bare Cu(111) surface, reaction MeSH → CH3S* + H* (by C-H scission; MeSH = methanethiol), surface cell area 0.88 nm², p = 10 Pa | transition-state theory on optB88-vdW//r2SCAN+rVV10 (remark: r2SCAN+rVV10 missed its lab check on sticking probabilities; with estimated vibrations) | log10 of the first-order rate constant for reaction of the adsorbed species, in s⁻¹, at 250 °C: -1.2
β-Si3N4(0001) with 6.0 OH/nm² and 6.0 NH/nm², reaction EtOH → OEt* + H* (by O-H scission, opening one of the surface's Si-N bonds; EtOH = ethanol), surface cell area 1.50 nm², p = 10 Pa | transition-state theory on HSE06-D3(BJ)//r2SCAN+rVV10 (remark: r2SCAN+rVV10 missed its lab check on sticking probabilities; the slab has a lower form; with estimated vibrations) | log10 of the first-order rate constant for reaction of the adsorbed species, in s⁻¹, at 250 °C: -9.3
bare Ru(0001) surface, reaction Hf(NEtMe)4 → C12H31HfN4* + H* (by C-H scission; Hf(NEtMe)4 = tetrakis(ethylmethylamido)hafnium) at a full inhibitor layer of butylphosphonic acid (bound by BuPO3H2 → PC4H10O3* + ½ H2; 5.7 per nm²), surface cell area 1.57 nm², p = 10 Pa | transition-state theory on rev-vdW-DF2//r2SCAN+rVV10 (remark: not checked against measurements; a structure isn't fully relaxed; a surface atom is drawn up, over an unknown barrier; from a constrained structure, not a true saddle; its electronic state is in doubt; the inhibitors move aside, over an unknown barrier; the reference layer relaxed to a lower form; with estimated vibrations) | log10 of the first-order rate constant for reaction of the adsorbed species, in s⁻¹, at 250 °C: -76.4
OH-terminated amorphous HfO2 (6.7 OH nm⁻²), reaction O-H* + BuCCH → O-(BuCCH·H)* (BuCCH = 1-hexyne), surface cell area 1.19 nm², p = 10 Pa | transition-state theory on optB88-vdW//r2SCAN+rVV10 (remark: r2SCAN+rVV10 missed its lab check on sticking probabilities; a lower path may exist; one patch of a glass that a learned potential made) | log10 of the first-order rate constant for reaction of the adsorbed species, in s⁻¹, at 250 °C: -4.8
OH-terminated amorphous TiO2 (4.1 OH nm⁻²), reaction O-H* + MoCl5 → O-MoCl4* + HCl at a full inhibitor layer of ethanol (bound by EtOH + OH* → C2H5O* + H2O; 4.1 per nm²), less one molecule per cell,, surface cell area 1.46 nm², p = 10 Pa | transition-state theory on HSE06-D3(BJ)//r2SCAN+rVV10 (remark: not checked against measurements; from a constrained structure, not a true saddle; one patch of a glass that a learned potential made; the products lie above the transition state; with estimated vibrations) | log10 of the first-order rate constant for reaction of the adsorbed species, in s⁻¹, at 400 °C: 5.0
bare W(110), reaction SiH2(NEt2)2 → SiH2(NEt2)* + NEt2* (SiH2(NEt2)2 = bis(diethylamino)silane), 1.13 nm² cell, gas at 10 Pa | transition-state theory on rev-vdW-DF2//r2SCAN+rVV10 (remark: this method missed its lab check on sticking probabilities; crowded by its periodic images; with estimated vibrations) | log10 of the first-order rate constant for reaction of the adsorbed species, in s⁻¹, at 250 °C: 10.8
OH-terminated amorphous SiO2 (4.1 OH nm⁻²), reaction O-H* + HfCl4 → O-HfCl3* + HCl at a full inhibitor layer of butanoic acid (bound by nPrCOOH + OH* → C4H7O2* + H2O; 3.4 per nm²), surface cell area 1.45 nm², p = 10 Pa | transition-state theory on HSE06-D3(BJ)//r2SCAN+rVV10 (remark: not checked against measurements; from a constrained structure, not a true saddle; one patch of a glass that a learned potential made; the slab has a lower form; with estimated vibrations) | log10 of the first-order rate constant for reaction of the adsorbed species, in s⁻¹, at 250 °C: -7.4
OH-terminated amorphous Ta2O5 (4.7 OH nm⁻²), reaction [C6H6N]* + Ru(tmm)(CO)3 → [C6H6N]Ru(tmm)(CO)2* + CO (Ru(tmm)(CO)3 = tricarbonyl(trimethylenemethane)ruthenium) at a full inhibitor layer of aniline (bound by aniline + OH* → C6H6N* + H2O; 3.9 per nm²), less one molecule per cell,, surface cell area 1.27 nm², p = 10 Pa | transition-state theory on HSE06-D3(BJ)//r2SCAN+rVV10 (remark: not checked against measurements; from a constrained structure, not a true saddle; one patch of a glass that a learned potential made; the slab has a lower form; with estimated vibrations) | log10 of the first-order rate constant for reaction of the adsorbed species, in s⁻¹, at 250 °C: -10.8
hydroxylated m-ZrO2(-111) with 4.5 bridging OH/nm², reaction O-[C4H12NSi]* + MoO2Cl2 → O-MoOCl2(O[C4H12NSi])* at a full inhibitor layer of bis(dimethylamino)dimethylsilane (bound by SiMe2(NMe2)2 + H* → SiC4H12N* + C2H7N; 2.3 per nm²), surface cell area 1.33 nm², p = 10 Pa | transition-state theory on HSE06-D3(BJ)//r2SCAN+rVV10 (remark: not checked against measurements; from a constrained structure, not a true saddle; the reference layer relaxed to a lower form; the top may be a constrained point on the way into the layer; with estimated vibrations) | log10 of the first-order rate constant for reaction of the adsorbed species, in s⁻¹, at 400 °C: -0.1
pristine (100) surface of TiN, reaction aniline → C6H6N* + H* (by C-H scission, with the H going to the surface's N), surface cell area 1.16 nm², p = 10 Pa | transition-state theory on rev-vdW-DF2//r2SCAN+rVV10 (remark: this method missed its lab check on sticking probabilities; with estimated vibrations) | log10 of the first-order rate constant for reaction of the adsorbed species, in s⁻¹, at 250 °C: 0.0
amorphous Si2N2O surface model with NH2, OH and NH groups at respective areal densities of 1.7, 3.4 and 3.4 nm⁻², reaction O-[C3H9Si]* + MoCl5 → O-MoCl4* + [C3H9Si]Cl at a full inhibitor layer of (dimethylamino)trimethylsilane (bound by SiMe3(NMe2) + H* → SiC3H9* + C2H7N; 2.5 per nm²), surface cell area 1.18 nm², p = 10 Pa | transition-state theory on rev-vdW-DF2//r2SCAN+rVV10 (remark: not checked against measurements; from a constrained structure, not a true saddle; its edge-sharing tetrahedra may be unusually reactive; one patch of a glass that a learned potential made; the slab has a lower form; with estimated vibrations) | log10 of the first-order rate constant for reaction of the adsorbed species, in s⁻¹, at 400 °C: -5.0
OH-terminated amorphous Al2O3 (7.2 OH nm⁻²), reaction triazole → C2H2N3* + H* (by N-H scission; triazole = 1,2,4-triazole), surface cell area 1.11 nm², p = 10 Pa | transition-state theory on rev-vdW-DF2//r2SCAN+rVV10 (remark: this method missed its lab check on sticking probabilities; includes a surface proton's move; one patch of a glass that a learned potential made; other bonds change too; the slab has a lower form; with estimated vibrations) | log10 of the first-order rate constant for reaction of the adsorbed species, in s⁻¹, at 250 °C: 4.4